Calculated properties

Q: What does transition-state theory on optB88-vdW//r²SCAN+rVV10 (no better than guessing on published processes) give for the initial uptake of dicarbonyl(cyclopentadienyl)(ethyl)ruthenium with no inhibitor on bare cubic TaN(100), distorted versus amorphous SiO2 with 4.1 OH per nm² (10 Pa precursor partial pressure) (remark: r2SCAN+rVV10 missed its lab check on sticking probabilities; first steps on ideal surfaces, not a film's selectivity; one patch of a glass that a learned potential made; the slab has a lower form; this approach missed its lab check on selectivity; uptake on SiO2 is rough; uptake on TaN(100) may be too high)?
A: The base-10 logarithm of the TaN(100)-to-SiO2 uptake rate ratio at 150 °C is 3.1, the base-10 logarithm of the TaN(100)-to-SiO2 uptake rate ratio at 250 °C is 3.5 and the base-10 logarithm of the TaN(100)-to-SiO2 uptake rate ratio at 350 °C is 3.8.